{"compound": "Zn2HgSeTe2", "space_group": "P3m1", "system": "+3% biaxial strain parallel to (10-10)", "method": "PET-OMAD-S (machine-learned potential)", "energy relative to the unstrained cell [meV/atom]": 12.56, "mean in-plane stress, positive in tension [GPa]": 2.320}
{"compound": "Ga2SbAs", "space_group": "P3m1", "system": "+3% biaxial strain parallel to (0001)", "method": "PET-MAD-S 1.6 (machine-learned potential)", "energy relative to the unstrained cell [meV/atom]": 17.46, "mean in-plane stress, positive in tension [GPa]": 3.466}
{"compound": "zinc-blende CdTe", "space_group": "F-43m", "system": "-1% uniaxial strain along [111]", "method": "PBE+D3(BJ)", "energy relative to the unstrained cell [meV/atom]": 0.523, "uniaxial stress, positive in tension [GPa]": -0.457}
{"compound": "Hf2ZrTiN4", "space_group": "Cm", "system": "-1.5% biaxial strain in the (010) plane", "method": "PET-OMAD-S (machine-learned potential)", "energy relative to the unstrained cell [meV/atom]": 7.254, "mean in-plane stress, positive in tension [GPa]": -7.277}
{"compound": "Al2CuAg", "space_group": "P-6m2", "system": "-1.5% biaxial strain parallel to (0001)", "method": "DFT-PBE", "remark": "doubtful", "energy relative to the unstrained cell [meV/atom]": 4.541}
{"compound": "dicopper tin trisulfide", "space_group": "Cc", "system": "uniaxial ε_[010] = -2.4%, ε⊥ = 0", "method": "MACE-MPA-0 (machine-learned potential)", "energy relative to the unstrained cell [meV/atom]": 3.786, "uniaxial stress, positive in tension [GPa]": -2.495}
{"compound": "iron(III) sulfide", "space_group": "R-3c", "system": "under uniaxial strain of +3% in the [0001] direction", "method": "PET-MAD-S 1.6 (machine-learned potential)", "energy relative to the unstrained cell [meV/atom]": 3.590, "uniaxial stress, positive in tension [GPa]": 2.733}
{"compound": "ZrHfS4", "system": "free-standing 2D crystal, +3% in-plane biaxial strain", "method": "DFT-r2SCAN", "energy relative to the unstrained cell [meV/atom]": 20.32, "mean in-plane stress, positive in tension [N/m]": 2.702}
{"compound": "Ga2PAs", "space_group": "Cm", "system": "+4.5% (001) biaxial strain, out-of-plane dimension fixed", "method": "DFT-PBE", "energy relative to the unstrained cell [meV/atom]": 40.56, "mean in-plane stress, positive in tension [GPa]": 5.976}
{"compound": "HfZrNbN3", "space_group": "I4mm", "system": "+1.6% biaxial strain in the (001) plane, other dimensions held", "method": "SevenNet-l3i5 (machine-learned potential)", "energy relative to the unstrained cell [meV/atom]": 11.98, "mean in-plane stress, positive in tension [GPa]": 9.863}
{"compound": "rutile tin dioxide", "system": "under uniaxial strain of +1.5% in the [001] direction", "method": "DFT-PBE", "energy relative to the unstrained cell [meV/atom]": 2.334, "uniaxial stress, positive in tension [GPa]": 4.021}
{"compound": "Sr2RuNbO6", "space_group": "P4/mmm", "system": "-2% uniaxial strain along [110]", "method": "MACE-MPA-0 (machine-learned potential)", "energy relative to the unstrained cell [meV/atom]": 2.892, "uniaxial stress, positive in tension [GPa]": -3.478}
{"compound": "lithium bismuthide", "space_group": "P63/mmc", "system": "under uniaxial strain of +0.8% in the [11-20] direction", "method": "DFT-PBEsol", "energy relative to the unstrained cell [meV/atom]": 0.163, "uniaxial stress, positive in tension [GPa]": 0.509}
{"compound": "KLiH2O2", "space_group": "Pm", "system": "-1% biaxial strain in the (100) plane", "method": "SevenNet-l3i5 (machine-learned potential)", "energy relative to the unstrained cell [meV/atom]": 0.352, "mean in-plane stress, positive in tension [GPa]": -0.436}
{"compound": "PdCs2F6", "space_group": "Fm-3m", "system": "under uniaxial strain of -1% in the [111] direction", "method": "PET-OMAD-S (machine-learned potential)", "energy relative to the unstrained cell [meV/atom]": 0.108, "uniaxial stress, positive in tension [GPa]": -0.176}
{"compound": "ZnCdMg2O4", "space_group": "Pm", "system": "-1% biaxial strain parallel to (001)", "method": "DFT-PBEsol", "energy relative to the unstrained cell [meV/atom]": 1.319, "mean in-plane stress, positive in tension [GPa]": -1.500}
{"compound": "BaTiO3", "space_group": "Amm2", "system": "-2% biaxial strain in the (001) plane", "method": "DFT-PBE", "energy relative to the unstrained cell [meV/atom]": 10.80, "mean in-plane stress, positive in tension [GPa]": -6.750}
{"compound": "TiBaTe3", "space_group": "P63/mmc", "system": "+1% biaxial strain parallel to (0001)", "method": "PET-MAD-S 1.6 (machine-learned potential)", "energy relative to the unstrained cell [meV/atom]": 1.464, "mean in-plane stress, positive in tension [GPa]": 0.718}
{"compound": "TiTaAl6", "space_group": "P4/mmm", "system": "+1% biaxial strain in the (001) plane, other dimensions held", "method": "EAM (force field)", "energy relative to the unstrained cell [meV/atom]": 1.959, "mean in-plane stress, positive in tension [GPa]": 1.793}
{"compound": "GaInP2", "space_group": "Pmn21", "system": "-2.25% biaxial strain parallel to (001)", "method": "MACE-MPA-0 (machine-learned potential)", "energy relative to the unstrained cell [meV/atom]": 7.650, "mean in-plane stress, positive in tension [GPa]": -2.291}
{"compound": "Pb2OFCl", "space_group": "Cmme", "system": "+2.4% (001) biaxial strain, out-of-plane dimension fixed", "method": "DFT-PBE", "energy relative to the unstrained cell [meV/atom]": 4.993, "mean in-plane stress, positive in tension [GPa]": 1.548}
{"compound": "WTa", "space_group": "Cmmm", "system": "under uniaxial strain of -1.5% in the [100] direction", "method": "PET-OMAD-S (machine-learned potential)", "energy relative to the unstrained cell [meV/atom]": 2.133, "uniaxial stress, positive in tension [GPa]": -2.803}
{"compound": "Ni9Fe2Mn", "space_group": "P4/mmm", "system": "-0.8% biaxial strain parallel to (001)", "method": "MEAM (force field)", "energy relative to the unstrained cell [meV/atom]": 1.206, "mean in-plane stress, positive in tension [GPa]": -2.174}
{"compound": "MgZnTe2", "space_group": "P3m1", "system": "+2% biaxial strain in the (0001) plane", "method": "DFT-PBE", "energy relative to the unstrained cell [meV/atom]": 5.416, "mean in-plane stress, positive in tension [GPa]": 1.351}